[r2SCAN] C40 TaSi2 [P6222], (10-10) surface, ending in half a plane of Ta over 2 Si: outer atoms move out from slab middle (Ta) = -0.30 Å
[r2SCAN] KHg2-type Al2Sr (110) surface, Al termination above Sr: outer atoms move out from slab middle (Al) = -0.54 Å
[r2SCAN] Ba(NO3)Cl [Pnma], (001) surface, ending in O over N: outer atoms move out from slab middle (O) = 0.25 Å
[r2SCAN+rVV10] ordered GeSe0.25S0.75 (1-12) surface [P-1], SeS termination above 2 S: outer atoms move out from slab middle (S) = -0.08 Å, outer atoms move out from slab middle (Se) = 0.10 Å